r2SCAN predicts that Nb2AlLi7O10 (space group P-1, triclinic) has an E_f of -2.68 eV/atom. r2SCAN predicts that Sn2MgCa2Li2Te6 (space group R-3m, rhombohedral) has an ion-clamped dielectric constant (r²SCAN) of 9.45. r2SCAN gives the (-111) surface of Hf2Ta4Rh7Sb7 (space group P1) (remark: may be polar) a surface energy γ of 1.78 J m-2. r2SCAN gives Al7Ag2Ca3 (space group R-3m, rhombohedral) an E_f of -0.34 eV/atom. r2SCAN predicts that CsLi2Au4 (space group P4/mmm) has a density of 10.08 g/cm3, a cohesive energy of 2.90 eV/atom and an electronic density of states at the Fermi level N(EF) of 0.221 per eV per atom. HSE06 predicts that Ga2SbS2 (space group P-3, trigonal) has a calculated Eg^dir of 1.49 eV and a calculated band gap with SOC of 1.25 eV. HSE06+D3 predicts that Ti6BiS13Cl (space group P3, trigonal) has a calculated VBM–CBM gap of 1.22 eV. r2SCAN gives the (01-12) face of Ni3MgLi2O8 (space group R-3m, rhombohedral) (no spin) (remark: may be polar) a surface energy γ of 1.41 J m-2. r2SCAN gives HfMgB3 (space group R-3m, rhombohedral) an area-averaged γ of the equilibrium crystal shape (ECS) of 1.86 J m-2, a percentage area of the main crystallographic form in the equilibrium habit of 41 %, a flatness of the equilibrium crystal habit of 2.21, an elongation ratio of the Wulff shape of 1, an ECS sphericity of 0.85 and an E_f of a 5 nm nanoparticle of -0.497 eV/atom. r2SCAN predicts that Ir5FeY2B2 (space group P4/mbm, tetragonal) has an atomic volume of 14.3 Å^3/atom. r2SCAN gives AlGaIn2N4 (space group I-4, tetragonal) a density of 6.10 g/cm3 and a cohesive energy of 4.38 eV/atom. r2SCAN gives AlCoFe4 (space group P4/mmm, tetragonal) an E_f of -0.13 eV/atom. band alignment in G0W0 (on r2SCAN's bands) predicts that the (010) face of AlLiCs2As2 (space group Cmce, orthorhombic) has an IP (G0W0) of 2.24 eV and a one-shot GW electron affinity at the most stable facet of -0.15 eV. r2SCAN predicts that CuZr27C26 (space group Fm-3m, cubic) (no spin) has a density of 6.58 g/cm3, a cohesive energy of 7.53 eV/atom and an electronic density of states at the Fermi level N(EF) of 0.181 per eV per atom. band alignment (HSE06, as a correction to r2SCAN+rVV10) predicts that the (100) face of Cu2Si2S5 (space group Cmc2_1, orthorhombic) (against: water) has a HSE06 driving force for photocatalytic H₂ evolution at pH 7 of 0.88 eV, a depth of the valence band edge below the water oxidation level at pH 7 with the HSE06 hybrid functional of 0.56 eV and a lower of the HER and OER driving forces at pH 7 for the most stable facet (HSE06) of 0.56 eV. r2SCAN gives Al2CdCsAs3 (space group P4_2/mmc, tetragonal) a calculated VBM–CBM gap of 0.52 eV. r2SCAN gives Au2Ti3C2 (space group R-3m, rhombohedral) a B0 of 176 GPa. r2SCAN predicts that Au11Cu2K3 (space group P2_1/m, monoclinic) has a density of 11.91 g/cm3, an E_hull (compound itself excluded from the hull) of 38 meV per atom, a cohesive energy of 3.20 eV/atom and an electronic density of states at the Fermi level N(EF) of 0.22 per eV per atom. r2SCAN+rVV10 gives MoSn5AlCd5Ag12Te12Se12 (space group C2, monoclinic) a shear modulus G of 12 GPa and a modulus of elasticity in tension of 33 GPa. r2SCAN gives the (001) face of Ta5AuBiAg5Cs12Te20Se4 (space group F222, orthorhombic) (remark: perhaps lowered by a distortion) a surface energy γ of 0.10 J m-2. r2SCAN+U gives LiAlV4O8 (space group I-4) a density of 4.29 g/cm3 and an E_hull (compound itself excluded from the hull) of 13 meV per atom. r2SCAN predicts that Hf2PaAcN4 (space group R-3m, rhombohedral) has an atomic volume of 14.2 Å^3/atom. r2SCAN+rVV10 gives TiLi2S3 (space group C2/m, monoclinic) a density of 2.70 g/cm3, an E_hull (compound itself excluded from the hull) of -40 meV per atom and a cohesive energy of 4.46 eV/atom. r2SCAN predicts that SnTe2 (space group P-3m1) has an atomic volume of 34.3 Å^3/atom.